First-principles data

Q: What does r2SCAN+rVV10 give for orthorhombic Sn2NaCl5 (space group #58)?
A: The Δa/a (%) per 1% ΔV/V is 0.49, the Δb/b (%) per 1% ΔV/V is 0.24 and the percent c-axis strain at 1% volumetric strain is 0.27.

Q: What does r2SCAN+SOC give for chalcopyrite CdGeP2 (space group I-42d)?
A: The thermopower S (undoped, a direction, 900 K) is -362 μV K⁻¹ and the Seebeck coefficient Sc of the undoped material at 900 K is -325 μV K⁻¹.

Task: estimate the r2SCAN+U and HSE06 result for GeMoO4 (space group I41md).
Answer: highest longitudinal piezoelectric constant e 0.23 C/m2, maximum longitudinal piezoelectric coefficient d33* 1.0 pC/N, maximum shear piezoelectric coefficient d 2.5 pC/N, magnitude of the hydrostatic piezoelectric strain constant 0.0 pC/N, longitudinal piezoelectric g constant maximised over direction 6.2 mV m/N and square of the maximum thickness-mode electromechanical coupling factor 0.1 %

Q: What does r²SCAN give for tetragonal ReGd2O5 (space group #85)?
A: The one-dimensional r.m.s. amplitude of vibration of gadolinium atoms at 298 K is 0.068 Å, the one-dimensional r.m.s. amplitude of vibration of rhenium atoms at 298 K is 0.059 Å and the one-dimensional r.m.s. amplitude of vibration of oxygen atoms at 298 K is 0.081 Å.